Computed values

* BaCaNi2Ru2Ge4 (No. 21): PBEsol (remark: without LO-TO splitting) ω_max(Γ) 286 cm-1
* Hf2CdC (No. 166): PBEsol bulk modulus 128 GPa
* Zr3TiSe8 (R-3m): rVV10 V/N 25.9 A^3/atom
* SrCaIr2Fe2Si4 (No. 21): MS-B86bl (remark: doubtful: it includes the strain energy of another functional's geometry) E_form -0.53 eV atom⁻¹
* MgZnO2 (No. 129), -3% biaxial strain in the (001) plane, other dimensions held: TASK calculated band gap 3.81 eV [measured: Mg0.5Zn0.5O (alloy): band gap 4.5 eV (film, metastable solid solution)]
* Re2STe3 (No. 164): optPBE-vdW V/N 25.0 A^3/atom
* CaSb2TiO6 (No. 146): PBEsol V/N 14.4 A^3/atom
* Mo2N (No. 59): HSE06 density of states within about 0.4 eV of the Fermi energy 0.290 states/eV per atom
* InZn (No. 141): vdW-DF-cx V/N 20.2 A^3/atom
* HfTiBS (No. 164): PBEsol (remark: without LO-TO splitting) ω_max(Γ) 607 cm-1
* TiMnRhGe (F-43m), +0.8% biaxial strain in the (001) plane: MACE-MPA-0 (machine-learned potential) V/N 13.8 A^3/atom
* Pt3Cu2 (No. 166), at 8 GPa: r2SCAN V/N 13.5 A^3/atom